First-principles data

formula	symmetry	system	method	remark	result
Si2H6 adsorbed on Si-terminated MnP-type RhSi(011) (axes b < a < c) precovered with 12.6 Si per nm²	-	1.58 nm² cell	RPBE//rev-vdW-DF2	the same calculation in rev-vdW-DF2 missed its lab check on clean surfaces; the search may have missed a lower arrangement of the layer	adsorption energy (negative if bound) 0.23 eV
zinc monoxide	P63mc, #186	substitutional Cu on the Zn site at a pure-edge threading dislocation (b = a), Burgers vector 1/3⟨11-20⟩, line along [0001], glide plane (1-100), core structure: 8 ring, one defect per 10.4 Å of line	r2SCAN	-	distance from Cu to its nearest atom (in the bulk, charge 0) 1.89 Å; Löwdin charge of Cu (in the bulk, charge 0) 1.22 e; Hirshfeld moment of Cu (in the bulk, charge 0) 0.70 μB; relaxation volume (in the bulk, charge 0) -0.3 Å³
otherwise H-passivated (110) surface of Si	-	band of the Si-H stretch of SiH bonded to Si (one mode per cell) at the reacting site after the step SiH2Cl* → SiH* + HCl(g) (at two bonded surface atoms (Si-SiH2Cl and Si-H)), cell area 1.3 nm²	rev-vdW-DF2	not checked against measurements; the product may have lower forms	infrared intensity (per cell, field normal to the surface) 7.6 km/mol
gaseous Ni(CO)3(NMe3)	-	name: tricarbonyl(trimethylamine)nickel	binary-encounter-Bethe (BEB) theory on G0W0 levels//ωB97X-D3(BJ)	not checked against measurements	total electron-impact ionization cross section at 8 eV 0.119 Å²; total electron-impact ionization cross section at 10 eV 0.723 Å²; total electron-impact ionization cross section at 12 eV 1.42 Å²; total electron-impact ionization cross section at 15 eV 2.69 Å²; total electron-impact ionization cross section at 20 eV 7.20 Å²; total electron-impact ionization cross section at 30 eV 14.8 Å²
the aqueous cleavage of the Sc-N bond of ScCl2(H2O)-NHSc(OH)2(H2O) (a cluster model of ScN) by H3PO4	-	3 further explicit waters, etchant at 1 mol/L, a path on which the metal first binds the new group	ωB97M-V/SMD//B3LYP-D4	this method missed its lab check; includes the metal's uptake of water; the metal may hold too few waters; forms with a further bridge, which can be much lower, were left out	Gibbs energy of the reactant complex relative to the separated reactants (25 °C) -122.3 kJ/mol; Gibbs energy of the first transition state relative to the separated reactants (Sc-O forms, 25 °C) -107.0 kJ/mol; Gibbs energy of the intermediate relative to the separated reactants (with the bond whole and a new group other than water on the metal, 25 °C) -162.2 kJ/mol; Gibbs energy of the product complex relative to the separated reactants (25 °C) -205.2 kJ/mol
decomposition of adsorbed Si3H8 to adsorbed SiH3SiH2SiH2 and adsorbed H on silicon-terminated C54 TiSi2(111) with 8.8 preadsorbed bromine atoms per square nanometer	-	surface cell area 1.36 nm²	r²SCAN+rVV10//rev-vdW-DF2	the same calculation in rev-vdW-DF2 missed its lab check on clean surfaces' barriers; the surface itself rearranges; the layer rearranges into a lower form than its reference; it may split as it lands; the layer has a lower arrangement that the search missed; counts from the reactant's rearranged layer; the top may be too high, as its layer is in a higher form than the reactant's; the search may have missed a lower arrangement of the layer; may include a further rebuilding of the surface; the layer is metastable	activation barrier from the adsorbed reactant 2.37 eV
the reaction CH2NC(CH3)NCH* → CHNC(CH3)NCH* + H* on Al/Ru-terminated RuAl(110)	-	-	optB88-vdW//rev-vdW-DF2	the same calculation in rev-vdW-DF2 missed its lab check	activation barrier from the adsorbed reactant 0.33 eV
diamond-cubic germanium	Fd-3m, #227	substitutional indium next to interstitial fluorine, ground-state structure at each charge state q	DD-r²SCAN	the pair may not be bound	lowest principal value of the elastic dipole (positive if it expands the crystal) (charge -2, Fermi level at the valence band top) 7.7 eV; middle principal value of the elastic dipole (positive if it expands the crystal) (charge -2, Fermi level at the valence band top) 9.5 eV; highest principal value of the elastic dipole (positive if it expands the crystal) (charge -2, Fermi level at the valence band top) 9.5 eV
cubic BN (F-43m) with Ge on 3.12% of the N sites (2.7×10²¹ cm⁻³)	-	periodic array of neutral dopants, at the undoped r2SCAN lattice, site symmetry 3m, no spin-orbit coupling	TASK on r²SCAN geometries	not checked against measurements; another form is close in energy, and other methods may prefer it	share of the conduction band edge on Ge 4.1 %; spin splitting of the conduction band edge (minority minus majority) 0.046 eV
SiH3Cl* → SiH3* + Cl* on I-precovered, Si-terminated NbSi2(10-12) (5.2 I/nm²)	-	surface cell area 1.53 nm²	harmonic transition-state theory on optB88-vdW//rev-vdW-DF2	the same calculation in rev-vdW-DF2 missed its lab check on clean surfaces' barriers; the layer rearranges into a higher form than its reference, and a lower one may exist; an adsorbed state may be short-lived; the saddle has no imaginary mode on a rigid slab; the surface itself rearranges	log10 of the backward rate constant in s⁻¹ (300 °C, per site at unit coverages) 2.0
the reaction SiFI3* → SiI3* + F* on Si-terminated ZrSi2(021) (axes c < a < b)	-	-	rev-vdW-DF2	this method missed its lab check; the path may rise further; only an estimate, as no saddle converged; further bonds break past the saddle	activation barrier from the adsorbed reactant 0.01 eV; energy of the transition state relative to the gas-phase reactant -0.81 eV
a-Nb2O5	-	reaction Nb-O + CH3OH → Nb-OCH3 + H-O of one molecule with one Nb-O bond, for one representative 2.15 Å Nb–O bond, attacked Nb coordinated by 6 O, leaving O by 3 Nb, at 118° and 131° to the breaking bond	rev-vdW-DF2 on r²SCAN+rVV10 geometries	barely checked against measurements; a learned potential made the glass; other bonds change too; probably about 0.2 eV too low, to judge by coupled cluster on molecules; the search is unsure in glasses with a metal; includes the molecule's move from another atom, where it may react more easily; the attacked bond doesn't fully break	activation barrier (from the molecule's lowest state beside the bond) 1.43 eV
[Au(NO3)(OH)(H2O)2]+ in aqueous media	-	square planar, singlet, ligand bound by 1 O; ligand, in any protonation state: nitrate	B3LYP-D4/C-PCM with no outer waters	-	highest harmonic wavenumber 3740 cm-1
transition state for gas-phase oxidative addition of SiH2Cl2 to IrH(CO)3 to give IrH(SiH2Cl)Cl(CO)3	-	on the singlet surface	ωB97X-D3(BJ)	-	magnitude of the imaginary frequency 165 cm-1; total Hirshfeld charge on the first reactant's atoms 0.08 e
polar o-phase of ZrO2 (Pca2₁)	-	(011) epitaxial film, -1% biaxial strain, polarization reversal of 32 formula units along the lowest path found without constraints	r2SCAN	not checked against measurements	switching barrier 32.5 meV per formula unit
wurtzite Al0.67Sc0.33N with Zn on 4.17% of the cation sites and Si on 4.17% of the cation sites	-	stress-free, one quasi-random Al28Sc16Si2Zn2N48 cell, lowest unconstrained path found for polarization reversal in 48 formula units	r²SCAN+rVV10	not checked against measurements	switching barrier 68.0 meV per formula unit
reaction Cu(acac)* → Cu* + acac* on Al/Cu-terminated θ-CuAl2(101)	-	acac: acetylacetonate	harmonic transition-state theory on rev-vdW-DF2	this method missed its lab check on barriers; the surface itself rearranges; no saddle, as the path falls straight to the products	log10 of the forward rate constant in s⁻¹ (200 °C) 13.0; log10 of the forward rate constant in s⁻¹ (300 °C) 13.0; log10 of the forward rate constant in s⁻¹ (400 °C) 12.9; log10 of the backward rate constant in s⁻¹ (300 °C, per site at unit coverages) 11.1
fluorinated (-111)-oriented slab of monoclinic ZrO2 with 18.0 × 10¹⁴ fluorine atoms per cm²	-	reaction Zr* + 4 F* + 4 HI(g) → Zr vacancy + ZrI4(g) + 4 HF(g) at a top Zr atom (originally bonded to 6 F; already out on the surface, 6.4 Å from its lattice site), 1.33 nm² supercell with the surface rebuilt	r²SCAN+rVV10	this method missed its lab check on which materials etch; the surface has many rebuilt forms, and lower ones may exist; the surface is metastable, as it has a lower form	overall reaction energy per atom removed 3.67 eV
Y migration in bulk fcc Rh	-	-	RPBE	the same calculation in r2SCAN missed its lab check	activation energy including any defect formation 2.90 eV
gaseous Ni(EtCp)2	-	name: bis(ethylcyclopentadienyl)nickel	G0W0@ωB97X-D3(BJ)//ωB97X-D3(BJ)	not checked against measurements	binding energy of occupied level 13 (counted from the highest, with levels of like energy grouped) 12.2 eV; binding energy of occupied level 14 (counted from the highest, with levels of like energy grouped) 12.2 eV; binding energy of occupied level 15 (counted from the highest, with levels of like energy grouped) 12.5 eV; binding energy of occupied level 16 (counted from the highest, with levels of like energy grouped) 12.9 eV; binding energy of occupied level 17 (counted from the highest, with levels of like energy grouped) 13.0 eV; binding energy of occupied level 18 (counted from the highest, with levels of like energy grouped) 13.0 eV
transition state 2 for aqueous-phase rupture of the Si–O bond by F⁻ in a SiF3-OSi(OH)3 cluster representing SiO2	-	2 further explicit waters, etchant at 1 mol/L, associative path; at this point: Si-O forms	B3LYP-D4/C-PCM	-	Si-O distance (bond to the leaving group) 1.665 Å; magnitude of the imaginary frequency 71 cm-1; Si-O distance (forming bond) 2.847 Å; angle between the forming bond and the bond to the leaving group 79 degrees
HfO2 on Al2O3 (both amorphous)	-	Al atom (bonded to 4 O at 1.81 to 2.06 Å; 1.7 Å from the defect's centre; at the interface) at an O vacancy (charge -2; 0.5 Å into the amorphous HfO2 from the interface) in a stack	r²SCAN ΔSCF on HSE06 geometries	atoms' shifts narrowly missed their lab check; one small model of the interface; includes a wider rearrangement of the stack; the frozen core made Al's shifts 12% off in test molecules	core-level Al 2p binding-energy shift (relative to the mean line inside the amorphous Al2O3 without the defect) -0.79 eV
TaTiN2	I41/amd, #141	oxygen hopping between interstitial positions, via kick-out of N by O, along the fastest direction [001], p(O2) = 1 bar, assuming a dilute solution and no compound formation	RPBE + harmonic transition-state theory on rescaled r²SCAN geometries and vibrations	not checked against measurements; the real crystal is probably full of vacancies, unlike this ideal one; one saddle of the network is mostly a move of host atoms, with an assumed prefactor	log10 of the permeability in atoms/(m s) (100 °C) -18.1; log10 of the permeability in atoms/(m s) (400 °C) -2.3; log10 of the permeability in atoms/(m s) (800 °C) 5.1
adlayer of C2H5 on Al-terminated D023-ZrAl3(110)	-	surface cell area 1.47 nm²	r²SCAN+rVV10//rev-vdW-DF2	not checked against measurements; the surface itself rearranges; may be far too high, as forms that rebuild the surface were set aside	mean formation energy per adsorbate (7.5 per nm², against CH4(g) and H2(g)) 1.45 eV